First-principles data

formula, case, functional, remark, result
monoclinic-phase (001) ZrO2 on top of a-SiO2, O atom (bonded to 3 Zr at 2.04 to 2.15 Å; 1.8 Å into the monoclinic ZrO2 from the interface) in a stack, r²SCAN ΔSCF on HSE06 geometries, atoms' shifts narrowly missed their lab check; one small model of the interface, "O 1s photoemission peak shift on the binding-energy scale, measured from the mean position inside the monoclinic-phase ZrO2 -0.09 eV"
uncoated Cu2O(111) substrate, "ordered monolayer of the sulfonic acid C10H5F17O3S (R-SO3H → RSO3* + H*, R = 1H,1H,2H,2H-perfluorodecyl, H* on a surface anion), 1.61 molecules per nm², 1 per cell", rev-vdW-DF2, this kind of calculation missed its lab check; such tilts were far too large; a non-stoichiometric surface may be more stable; includes a rearrangement of the surface, tail tilt angle θ from the surface normal 68 °
unsupported (110) nanosheet comprising 6 cationic layers of t-HfO2 (P42/nmc), "indexed on a 3.6 × 3.6 × 5.2 Å cell, with 2 × (O replaced by NH) on each face per 26 Å² cell", one-shot HSE06 on r²SCAN+rVV10 orbitals and geometries, not checked against measurements; it may have no barrier to the lower form; the bare film was held to its symmetry; only metastable, "substitution energy relative to the clean slab, per O replaced by NH, with NH3 as reactant and H2O as by-product (negative if exothermic) 0.944 eV"
β-phase ZrF4(100) with a single added ZrF4 unit, "ligand transfer F* + Al(CH3)3 → CH3* + AlF(CH3)2, which hands CH3 to the added Zr atom (originally bonded to 6 F), 1.54 nm² cell", RPBE//r²SCAN+rVV10, r2SCAN+rVV10 missed its lab check on barriers; a lower path may exist, "intrinsic activation energy (relative to the adsorbed reactant) 0.67 eV; E_TS relative to the separated reactants 0.37 eV; barrier for the reverse step, starting from the adsorbed products 0.98 eV"